At the DFT-r2SCAN level, CuCd2GaTe4 (space group I-42m) shows a lattice constant a of 6.257 Å, a c of 12.72 Å, a crystallographic density Dx of 5.792 g/cc and an average nearest-neighbor distance of 2.667 Å.

At the DFT-r2SCAN level, K2BaMo2O8 (space group R-3m) (+1% uniaxial strain along [1-100]) shows a lattice constant a of 6.040 Å, a c of 21.37 Å, a crystallographic density Dx of 3.979 g/cc, an average nearest-neighbor distance of 1.983 Å, a shortest K nearest-neighbour distance of 2.678 Å and a longest K bond length in the first coordination shell of 3.148 Å.

At the DFT-r2SCAN level, AgAlSe2 (space group P-4m2) shows a lattice constant a of 3.938 Å, a c of 6.329 Å, a crystallographic density Dx of 4.952 g/cc, an average nearest-neighbor distance of 2.471 Å and a minimum nearest-neighbour distance for Ag of 2.649 Å. In the lab, AgAlSe2 (chalcopyrite, I-42d) shows a density of 5.07 g/cm³ (X-ray).

At the rVV10 level, V2CdCl6 (space group #12) (remark: not the ground state) shows a lattice constant a of 13.08 Å, a lattice parameter b of 3.725 Å, a c of 8.642 Å, a crystallographic density Dx of 3.431 g/cc, an average nearest-neighbor distance of 2.517 Å and an angle β between the conventional lattice vectors a and c of 101.0 deg.